DFT results

At the rev-vdW-DF2 level, HCOO adsorbed on Ru(10-15) precovered with 2.4 Me-amd per nm² (1.69 nm² cell, Me-amd: N,N'-dimethylacetamidinate) shows a d$_{min}$(O–Ru), adsorbate O to surface Ru of 2.12 Å, a d$_{max}$(O-C) within the adsorbate of 1.27 Å and an intra-adsorbate C–H bond length of 1.11 Å.